Calculated properties

[r2SCAN+rVV10] cubic ZrSb [P213]: density ρ = 7.83 g/cm3, energy relative to competing phases = -43 meV per atom, atomization energy per atom = 5.22 eV/atom, DOS at the Fermi level = 0.43 per eV per atom
[r²SCAN] tetragonal KBC4N4 [I41/a]: density ρ = 1.48 g/cm3, energy relative to competing phases = 403 meV per atom, atomization energy per atom = 5.69 eV/atom; vs lab value: density = 1.479 g/cm³ (tetragonal, calculated from X-ray cell)